Calculated properties

| Compound | Symmetry | Theory | Formation energy [eV per atom] |
|---|---|---|---|
| orthorhombic BiBaO2I | Cmcm | r2SCAN+rVV10 | -2.07 |
| WN2 | Pmmn | r2SCAN+rVV10 | -0.27 |
| orthorhombic GeV5O12 | Cmmm | r2SCAN | -2.47 |
| monoclinic MoCoCl5 | C2/m | r2SCAN+U | -1.18 |